Simulation summary

Compound	Symmetry	Case	Theory	Result
K6ZnGa4Ge17Si12	F-43m	temperature: 300	Boltzmann equation in PET-MAD, on a structure that the potential relaxed and DFT didn't	average lattice thermal conductivity at 300 K from the Boltzmann transport equation with a machine-learned potential 0.76 W/(m·K); highest principal lattice thermal conductivity at 300 K from the Peierls–Boltzmann equation with a machine-learned force field 0.76 W/(m·K); LTC in the most thermally resistive direction at 300 K from the phonon Boltzmann equation with MLIP force constants 0.76 W/(m·K); ratio of maximum to minimum directional lattice thermal conductivity at 300 K from the Boltzmann transport equation with a machine learning interatomic potential 1.00; isotropic average of κl at 300 K in the absence of isotopic disorder (MLFF-based Boltzmann transport calculation) 0.79 W/(m·K); mean relative phonon linewidth at 300 K (BTE, machine-learning potential) 2.01 %
InSbO3	Pnma	-	r2SCANh	computed minimum direct band gap 3.10 eV; computed Eg^SOC 2.92 eV; crystallographic density Dx 7.08 g cm⁻³; energy above the convex hull of competing phases 133 meV/atom
Chevrel phase CaMo₆S₈	-	-	linear response in r2SCAN	electron-phonon coupling constant 1.82
BaZn4Sc2O8	P2/m	-	r2SCAN	ΔEf -2.49 eV per atom